DFT results

Crystal  System  Method  Remark  Result
hydrogen-terminated silicon (100) in the 2×1 reconstruction (one H at each end of every dimer)  one impact of a neutral 50 eV Ar atom, polar angle 55° from the surface normal, flight line 1.74 Å from H 1.4 Å over the top and 0.54 Å from H 1.4 Å over the top, slab temperature 0 K, depth = distance below the highest host atom, negative if above  r2SCAN molecular dynamics  one trajectory, not a mean  projectile depth position (t = 26.1 fs) -2.02 Å; projectile depth position (t = 30.4 fs) -1.68 Å; projectile depth position (t = 38.3 fs) -1.16 Å; projectile depth position (t = 55.4 fs) -0.69 Å; projectile depth position (t = 87.4 fs) -0.40 Å; projectile depth position (t = 134.7 fs) -1.99 Å
HfO2(-111) (monoclinic, clean surface)  one impact of a neutral 50 eV Kr atom, normal incidence (θ = 0°), target point 0.1 Å from the highest Hf atom, passing 1.69 Å from O at top level and 0.10 Å from Hf 0.9 Å beneath the top, slab held at 0 K, depth below the uppermost host atom (negative values above it)  r2SCAN molecular dynamics  one trajectory, not a mean  projectile depth position (t = 1.2 fs) -3.62 Å; projectile depth position (t = 7.3 fs) -2.97 Å; projectile depth position (t = 13.3 fs) -2.32 Å; projectile depth position (t = 19.4 fs) -1.67 Å; projectile depth position (t = 25.7 fs) -1.03 Å; projectile depth position (t = 33.2 fs) -0.50 Å